Computed values

With BEEF-vdW on rescaled rev-vdW-DF2 geometries, we obtain for B adsorbed on Al(111) (2.0 × 10¹⁴ B atoms/cm², lowest-energy position) (remark: the same calculation in rev-vdW-DF2 missed its lab check on pure metals; a whole plane shifted sideways, so it may depend on the slab's size) an E_ads(B) vs. BH₃(g) − 3/2 H₂(g) (exothermic if < 0) of 0.52 eV.
With HSE06-D3//r2SCAN+rVV10, we obtain for AlMe3 adsorbed on fluorinated MgO(111), with 13.1 bridging F per nm² (molecular adsorption, coverage 1.09 nm⁻²) (remark: not checked against measurements) a binding energy relative to ½ Al2Me6(g) (negative = more stable than the free dimer) of -0.11 eV.
With r2SCAN+rVV10, we obtain for TMA/TaC(100) (clean surface) (molecular adsorption, coverage 0.78 nm⁻²) (remark: this method missed its lab check) a binding energy relative to ½ Al2Me6(g) (negative = more stable than the free dimer) of -1.66 eV.
Calculations on AlMe2Cl adsorbed on AlN(10-10), with one OH on each top Al and one H on each top N (molecular adsorption, coverage 1.08 nm⁻²) with r2SCAN+rVV10 (remark: not checked against measurements; the surface is metastable, as it has a lower form) yield an adsorption energy relative to ½ [AlMe2Cl]2 of -1.09 eV.
Calculations on AlMe3 adsorbed on hydroxylated α-Al2O3(0001), with 15.3 bridging OH per nm² (coverage 0.73 per nm², intact) with HSE06-D3//r2SCAN+rVV10 (remark: not checked against measurements) yield a binding energy relative to ½ Al2Me6(g) (negative = more stable than the free dimer) of -1.25 eV.
With RPBE-D3//r2SCAN+rVV10, we obtain for AlCl₃-adsorbed hydroxylated bixbyite Y₂O₃ (111) surface, 3.1 bridging OH groups/nm² (molecular adsorption, coverage 0.52 nm⁻²) (remark: not checked against measurements) an adsorption energy E_ads, with ½ E(Al₂Cl₆) as the adsorbate reference of -3.00 eV.
With HSE06-D3(BJ) on r2SCAN+rVV10 geometries, we obtain for one H2 molecule on free-standing pristine graphene (remark: r2SCAN+rVV10 missed its lab check on the few such cases measured) an adsorption energy at the physisorption minimum (negative for binding) of -0.062 eV.
Calculations on P adsorbed on Ir(111) (1.7 × 10¹⁴ P atoms/cm², lowest-energy position) with rev-vdW-DF2 (remark: this method missed its lab check on pure metals) yield an E_ads(P) vs. PH₃(g) − 3/2 H₂(g) (exothermic if < 0) of -2.39 eV.
Calculations on the reaction GaCH3(g) → GaCH3* (adsorption of a growth species) on clean GaN(0001) surface with gallium adatoms in a (2×2) arrangement (1.05 nm² surface cell) with r2SCAN+rVV10 (remark: not checked against measurements) yield a ΔE_ads (negative when energetically favorable) of -2.83 eV.
Calculations on AlMe3-adsorbed Si(111) slab with one Cl atom on each top Si atom (molecular adsorption, coverage 0.87 nm⁻²) with HSE06-D3//r2SCAN+rVV10 (remark: not checked against measurements; at best metastable, as a reacted form is lower in r2SCAN+rVV10) yield a binding energy relative to ½ Al2Me6(g) (negative = more stable than the free dimer) of 0.11 eV.
With rev-vdW-DF2 on r2SCAN+rVV10 geometries, we obtain for one Cl₂ molecule on a suspended pristine bilayer of hexagonal SiO₂ (remark: r2SCAN+rVV10 missed its lab check on the few such cases measured) an adsorption energy at the physisorption minimum (negative for binding) of -0.222 eV and an energy at the in-pore minimum relative to the free gas of 0.96 eV.
With BEEF-vdW on rescaled rev-vdW-DF2 geometries, we obtain for atomic H on the Ni-terminated δ-Ni2Si(100) surface (axes b < a < c, 1.9 H atoms/nm², most stable site) (remark: the same calculation in rev-vdW-DF2 missed its lab check on pure metals; the clean slab may be magnetic) an energy change per hydrogen atom adsorbed from H₂ gas (negative if energy is released) of -0.13 eV.
Calculations on AlMe2Cl adsorbed on amorphous Si2N2O with 1.7 NH2, 3.4 OH and 3.4 NH per nm² (molecular adsorption, coverage 0.85 nm⁻²) with rev-vdW-DF2//r2SCAN+rVV10 (remark: not checked against measurements; one small patch, and a learned potential made the glass; the surface is metastable, as it has a lower form) yield an adsorption energy relative to ½ [AlMe2Cl]2 of -0.79 eV.
With RPBE-D3//r2SCAN+rVV10, we obtain for AlMe2Cl adsorbed on fluorinated bixbyite In2O3(111), with 3.4 bridging F per nm² (molecular adsorption, coverage 0.56 nm⁻²) (remark: not checked against measurements; at best metastable, as a reacted form is lower in r2SCAN+rVV10) an adsorption energy relative to ½ [AlMe2Cl]2 of -1.24 eV.
Calculations on AlMe3 adsorbed on chlorinated rutile TiO2(110), with 2.6 terminal Cl and 2.6 bridging Cl per nm² (coverage 0.87 per nm², intact) with RPBE-D3//r2SCAN+rVV10 (remark: not checked against measurements; depends on the slab's thickness; at best metastable, as a reacted form is lower in r2SCAN+rVV10) yield a binding energy relative to ½ Al2Me6(g) (negative = more stable than the free dimer) of -0.58 eV.
With r2SCAN+rVV10, we obtain for AlCl₃/r-SnO₂(110) (clean) (molecular adsorption, coverage 0.78 nm⁻²) (remark: not checked against measurements; partly dissociated, with a bond stretched by over 18%; depends on the slab's thickness) an adsorption energy E_ads, with ½ E(Al₂Cl₆) as the adsorbate reference of -2.75 eV.
With rev-vdW-DF2, we obtain for AlMe3 adsorbed on Ru(0001), with a full layer of H in fcc hollows (coverage 0.99 per nm², intact) (remark: not checked against measurements) a binding energy relative to ½ Al2Me6(g) (negative = more stable than the free dimer) of -0.06 eV.
Calculations on AlCl₃ on substrate-free monolayer h-BN (molecular adsorption, coverage 0.74 nm⁻²) with r2SCAN+rVV10 (remark: not checked against measurements) yield an adsorption energy E_ads, with ½ E(Al₂Cl₆) as the adsorbate reference of -0.10 eV.
With r2SCAN+rVV10, we obtain for one H2O molecule on free-standing monolayer 1H-MoS2 with one S vacancy in the upper face (remark: r2SCAN+rVV10 missed its lab check on the few such cases measured) an adsorption energy (in its physisorption well on the upper side, negative if bound) of -0.218 eV.
Calculations on TMA/InP(110) (clean surface) (molecular adsorption, coverage 0.68 nm⁻²) with RPBE-D3//r2SCAN+rVV10 (remark: the same calculation in r2SCAN+rVV10 missed its lab check) yield a binding energy relative to ½ Al2Me6(g) (negative = more stable than the free dimer) of -0.71 eV.
With RPBE-D3//r2SCAN+rVV10, we obtain for AlCl₃ adsorbed on amorphous Si₃N₄ (NH₂: 4.3 nm⁻², NH: 4.3 nm⁻²) (molecular adsorption, coverage 0.86 nm⁻²) (remark: not checked against measurements; one small patch, and a learned potential made the glass; the surface is metastable, as it has a lower form) an adsorption energy E_ads, with ½ E(Al₂Cl₆) as the adsorbate reference of -1.77 eV.
With RPBE on rescaled rev-vdW-DF2 geometries, we obtain for P(ads) on the Si-terminated (111) face of CoSi₂ (2.0 × 10¹⁴ P atoms/cm², lowest-energy position) (remark: the same calculation in rev-vdW-DF2 missed its lab check on pure metals; the thin clean slab is slightly more stable with its upper planes slid) an E_ads(P) vs. PH₃(g) − 3/2 H₂(g) (exothermic if < 0) of -0.24 eV.
With r2SCAN+rVV10, we obtain for the reaction GaCH3(g) → GaCH3* (adsorption of a growth species) on bare GaAs(001)-c(4×4) (β structure) (1.28 nm² surface cell) (remark: not checked against measurements; includes a rearrangement of the surface) a ΔE_ads (negative when energetically favorable) of -2.13 eV.
With RPBE//r2SCAN+rVV10, we obtain for the reaction GaCl(g) → GaCl* (adsorption of a growth species) on clean Si(001)-2x1, As top layer (2.36 nm² surface cell) (remark: not checked against measurements) a ΔE_ads (negative when energetically favorable) of 0.11 eV.
With r2SCAN+rVV10, we obtain for AlMe3 adsorbed on amorphous Ta2O5 with 4.7 OH per nm² (coverage 0.79 per nm², intact) (remark: not checked against measurements; one small patch, and a learned potential made the glass; the surface is metastable, as it has a lower form) a binding energy relative to ½ Al2Me6(g) (negative = more stable than the free dimer) of -1.23 eV.
With rev-vdW-DF2, we obtain for AlMe3 adsorbed on TiN(111), with a full layer of O in the places of the next N, and H on one O in three (molecular adsorption, coverage 1.08 nm⁻²) (remark: not checked against measurements; an idealized termination) a binding energy relative to ½ Al2Me6(g) (negative = more stable than the free dimer) of -1.02 eV.
With vdW-DF2, we obtain for AlCl3 adsorbed on bare Ag(111) (coverage 0.87 per nm², intact) (remark: the same calculation in r2SCAN+rVV10 missed its lab check) an adsorption energy E_ads, with ½ E(Al₂Cl₆) as the adsorbate reference of -0.14 eV.
With ωB97M-V//r2SCAN+rVV10, we obtain for AlMe2Cl adsorbed on 4H-SiC(0001), with one OH on each top Si atom (molecular adsorption, coverage 1.02 nm⁻²) (remark: not checked against measurements; an idealized termination) an adsorption energy relative to ½ [AlMe2Cl]2 of -0.32 eV.
With rev-vdW-DF2, we obtain for atomic N on the Mo(111) surface (1.9 N atoms/nm², most stable site) (remark: this method missed its lab check on pure metals) an E_ads(N) vs. NH₃(g) − 3/2 H₂(g) (exothermic if < 0) of -0.73 eV.
With vdW-DF2, we obtain for Me2AlCl on bare Cu(111) (molecular adsorption, coverage 1.14 nm⁻²) (remark: the same calculation in r2SCAN+rVV10 missed its lab check) an adsorption energy relative to ½ [AlMe2Cl]2 of 0.02 eV.
With r2SCAN+rVV10 on rescaled rev-vdW-DF2 geometries, we obtain for N(ads) on the Al-terminated (110) face of Al₃Ta (1.4 × 10¹⁴ N atoms/cm², lowest-energy position) (remark: the same calculation in rev-vdW-DF2 missed its lab check on pure metals) an E_ads(N) vs. NH₃(g) − 3/2 H₂(g) (exothermic if < 0) of 0.12 eV.
With RPBE on rescaled rev-vdW-DF2 geometries, we obtain for C adsorbed on Nb(110) (1.6 × 10¹⁴ C atoms/cm², lowest-energy position) (remark: the same calculation in rev-vdW-DF2 missed its lab check on pure metals) an adsorption energy E_ads of C referenced to CH₄(g) − 2 H₂(g) (negative when exothermic) of 0.60 eV.